DFT results

[DFT-PBEsol] α-cristobalite SiO2(101) with 4.9 NH2 per nm², band of the antisymmetric deformation of CH3 bonded to Si (6 modes per cell) at the reacting site after the step N-H* + SiMe3(NMe2) → N-SiMe3* + HNMe2, 1.6 nm² cell (remark: such values missed their lab check in r2SCAN+rVV10; one of several forms of this termination; the product may have lower forms): harmonic wavenumber (intensity-weighted mean) = 1385 cm-1
[transition-state theory on optB88-vdW//r2SCAN+rVV10] AlN(0001) with every outermost Al atom capped, 75% by NH2 and 25% by NH3, reaction N-H* + HfCp2Me2 → N-Hf(C5H5)2Me* + CH4 (HfCp2Me2 = bis(cyclopentadienyl)dimethylhafnium), 1.00 nm² cell, gas at 10 Pa (remark: r2SCAN+rVV10 missed its lab check on sticking probabilities; a higher saddle may lie on the way; an approximate top, which may be no true saddle; the polar slab has an unscreened field; the saddle may be that of another motion; with estimated vibrations): Arrhenius activation energy of the reaction from the adsorbed state (250 °C) = 2.23 eV, log10 of the rate constant of the reaction from the adsorbed state in s⁻¹ (250 °C) = -9.6, log10 of the reverse rate constant in s⁻¹ (250 °C) = -7.0, log10 of the reaction probability per collision (250 °C) = -19.9
[r2SCAN-D4//PBE0-D3(BJ)] gas-phase reaction B(tBu)Cl2 → BHCl2 + Me2C=CH2 (remark: the same calculation in ωB97M-V missed its lab check): activation enthalpy at 298 K (one step) = 159.9 kJ/mol
[DFT-r2SCAN] Mo atom inserted into amorphous TiO2, charge +6, mean over cells (remark: a learned potential made the glass; a saddle is unconfirmed): Bader charge of Mo (at the transition state of migration) = 2.75 e, net spin moment (at the transition state of migration) = 0 μB, distance from Mo to its nearest atom (at the transition state of migration) = 1.74 Å, strain energy of the glass (at the transition state of migration) = 15.21 eV
[DFT-r2SCAN] beta-Si3N4 [P63/m], vacancy of N, on the N site with 3 Si neighbours at a mean 1.73 Å, net spin 0 μB at charge +1 and 1 μB at charge 0 (remark: such values missed their lab check): emission width at 0 K (hole capture at charge 0) = 0.53 eV
[transition-state theory on optB88-vdW//r2SCAN+rVV10 (no better than guessing on published processes)] bare Cu(111) vs. hydroxylated m-ZrO2(-111), σ(μ-OH) = 4.5 nm⁻², initial uptake of HfCl4 after the inhibitor (dimethylamino)trimethylsilane (100 Pa; a full layer wherever it stays), precursor at 10 Pa (remark: r2SCAN+rVV10 missed its lab check on sticking probabilities; first steps on ideal surfaces, not a film's selectivity; the limits are for a further step that takes 1 s or no time; this approach missed its lab check on selectivity): lower limit of log10 of the uptake rate on Cu(111) over that on ZrO2 (150 °C) = 3.4, upper limit of log10 of the uptake rate on Cu(111) over that on ZrO2 (150 °C) = 11.4
[r2SCAN+rVV10] SO2 adsorbed on bare Ir(111), coverage 0.98 per nm², intact: net Bader charge on the adsorbate = -0.44 e, work function change on adsorption = 0.52 eV
[r2SCAN-D4/SMD//B3LYP-D4] the aqueous cleavage of the Si-C bond of Si(OH)3-CH2OH (a cluster model of a low-k film, as made or after a plasma) by F⁻, 3 further explicit waters, etchant at 1 mol/L, associative path (remark: this method missed its lab check): Gibbs energy of the reactant complex relative to the separated reactants (25 °C) = 1.0 kJ/mol, Gibbs energy of the first transition state relative to the separated reactants (Si-F forms, 25 °C) = 30.1 kJ/mol, Gibbs energy of the intermediate relative to the separated reactants (adduct, 25 °C) = 18.6 kJ/mol, Gibbs energy of the second transition state relative to the separated reactants (Si-C breaks and H transfer, 25 °C) = 129.1 kJ/mol, Gibbs energy of the product complex relative to the separated reactants (25 °C) = -101.5 kJ/mol
[harmonic transition-state theory on rev-vdW-DF2] reaction between surface-bound Al(CH3) and H that leaves Al and CH4 adsorbed on the (211) plane of rhodium (remark: this method missed its lab check on barriers): log10 of the forward rate constant in s⁻¹ (200 °C, per site at unit coverages) = 0.2, log10 of the forward rate constant in s⁻¹ (300 °C, per site at unit coverages) = 2.3, log10 of the forward rate constant in s⁻¹ (400 °C, per site at unit coverages) = 3.8, log10 of the backward rate constant in s⁻¹ (300 °C, per site at unit coverages) = 4.3
[DFT-PBEsol] RP Sr3Ti2O7, (001) film clamped to the lattice of LaNiO3, space group Ccce, the ideal Ruddlesden-Popper cell's axes a ≤ b, single domain at 0 K and fixed strain (remark: the same calculation in r2SCAN+rVV10 missed its lab check): mean static permittivity = 59.8, static permittivity normal to the film = 37.1, static permittivity along a = 71.1, static permittivity along b = 71.1, static permittivity along c = 37.1
[r2SCAN ΔSCF on r2SCAN+rVV10 geometries] MgO(100) (clean surface), Si atom (bonded to 3 H and N; one of 2 alike) of intact adsorbed trisilylamine, coverage 0.71 per nm² (remark: not checked against measurements; at best metastable, as a reacted form is lower): core-level Si 2p3/2 binding-energy shift (relative to Si bonded to 3 H and N in gaseous SiH3(NSi2H6)) = -1.56 eV, initial-state part of the Si 2p3/2 shift (relative to Si bonded to 3 H and N in gaseous SiH3(NSi2H6)) = -0.46 eV, final-state (screening) part of the Si 2p3/2 shift (relative to Si bonded to 3 H and N in gaseous SiH3(NSi2H6)) = -1.10 eV
[scalar-relativistic r2SCAN] isolated system of one neutral indium atom and one neutral tantalum atom, lowest electronic state found, classical scattering by the repulsive part of the potential, by centre-of-mass energy (remark: not checked against measurements): momentum-transfer cross section (at 100 eV) = 5.45 Å², momentum-transfer cross section (at 300 eV) = 3.50 Å², momentum-transfer cross section (at 1000 eV) = 2.02 Å², momentum-transfer cross section (at 3000 eV) = 1.14 Å²